DFT results

| Compound | Symmetry | System | Functional | Remark | Result | measured |
|---|---|---|---|---|---|---|
| tetragonal YZrSb | P4/nmm | - | r2SCAN meta-GGA | - | volume 25.5 Å3/atom | - |
| monoclinic Au3Sn6BiSb2 | C2/m | uniaxial strain ∥ [001]: +0.75% | HISS | - | calculated energy gap 0.00 eV | - |
| monoclinic Sr2ZnO2Br2 | C2/m | (100) biaxial strain, ε = -1% | MACE-MPA-0 (machine-learned potential) | - | volume 22.1 Å3/atom | - |
| monoclinic K2TeBr4I2 | C2/m | - | r2SCAN meta-GGA | - | min. optical phonon freq. at Γ (imag. as negative) 26.48 1/cm; mean high-frequency relative permittivity 4.105; polarization-averaged long-wavelength refractive index 2.026 | - |
| tetragonal BaMgAu2Sn | I-4m2 | - | HISS | - | density of states N(E) averaged over approximately EF ± 0.2 eV 0.349 states/eV per atom | - |
| TaSi2 | P4/nmm | - | WC | - | formation enthalpy -0.41 eV/atom | TaSi2 (hexagonal, P6222): formation enthalpy -28.5 kcal/mol, or -0.412 eV/atom (298 K) |
| tetragonal Co4Al3GaGe4 | I4mm | - | GGA-PBEsol | - | density of states N(E) averaged over approximately EF ± 0.4 eV 0.469 states/eV per atom; spin polarization near the Fermi level 11.71 %; arithmetic mean of the Voigt and Reuss shear moduli 71.70 GPa; Young's modulus E in the Hill approximation 182.8 GPa; elastic modulus C11 210.4 GPa; elastic modulus C12 78.57 GPa | - |
| trigonal SrInAs | P3m1 | - | PET-OMat-S (machine-learned potential) | - | volume 30.8 Å3/atom | - |
| cubic ZrWV2 | Fm-3m | - | r2SCAN meta-GGA | doubtful | electron-phonon resistivity at 300 K 42.6 uOhm cm | - |
| tetragonal Cu2AlGaS4 | I-4 | - | r2SCAN meta-GGA | - | static dielectric constant 8.8 | - |
| Cs2SI4 | I4/mmm | - | r2SCAN meta-GGA | doubtful | orientationally averaged effective hole mass (harmonic average) 4.571 m0 | - |
| GeBiO2I | I4mm | - | HSE06 hybrid DFT | - | calculated lowest direct band-gap energy E_dir 3.190 eV; median optical transition energy 6.218 eV | - |